Simulation summary

GeS2 in non-crystalline form, reaction Ge-S + HF → Ge-F + H-S of one molecule with one Ge-S bond, for one 2.25 Å Ge–S bond chosen for its low-energy transition state, attacked Ge coordinated by 4 S, leaving S by 2 Ge, Ge–S–Ge angle 104° / rev-vdW-DF2 on r2SCAN+rVV10 geometries (remark: the same calculation in r2SCAN+rVV10 missed its lab check on reaction energies; a learned potential made the glass; other bonds change too; includes a lasting rearrangement of the glass) / reaction energy (from the free gas and the empty glass, negative if favourable) -0.45 eV
the aqueous oxidation of the Ge-Ge bond of Ge(GeH3)3-GeH3 (a cluster model of germanium) by HO2⁻, 3 further explicit waters, etchant at 1 mol/L, multistep oxidation / ωB97M-V/SMD//B3LYP-D4 (remark: this method missed its lab check; the change with temperature is unreliable; ωB97M-V's barriers for Ge and SiGe are far above those from measured etch rates) / Gibbs energy barrier at 80 °C (largest rise from the reactants or any minimum reached first) 121.5 kJ/mol / log10 of the Eyring rate per bond in s⁻¹ (80 °C, 1 mol/L of etchant) -5.1
the second transition state in the aqueous cleavage of the Si-Ge bond of SiF3-GeH3 (a cluster model of SiGe) by F⁻, 3 further explicit waters, etchant at 1 mol/L, associative path; at this point: Si-O forms / B3LYP-D4/C-PCM / Si-Ge distance (bond to the leaving group) 2.404 Å / magnitude of the imaginary frequency 73 cm-1 / Si-O distance (forming bond) 2.671 Å / angle between the forming bond and the bond to the leaving group 79 degrees
Mo (110), bare, reaction MoO2Cl2 → MoO2Cl* + Cl* at a full inhibitor layer of acetylacetone (enol) (bound by Hacac → C5H7O2* + ½ H2; 3.3 per nm²), 1.54 nm² periodic slab, gas held at 10 Pa / transition-state theory on optB88-vdW//r2SCAN+rVV10 (remark: not checked against measurements; an unconfirmed saddle; the adsorbed precursor is ionized, so this holds only at about one per cell; the product can fall back, so it assumes a further step that takes 1 s; with estimated vibrations) / log10 of the net rate per site in s⁻¹, ignoring competing reactions (250 °C) -19.2 / log10 of the net rate per site in s⁻¹, ignoring competing reactions (400 °C) -18.1 / log10 of the net rate per site in s⁻¹, ignoring competing reactions (550 °C) -17.4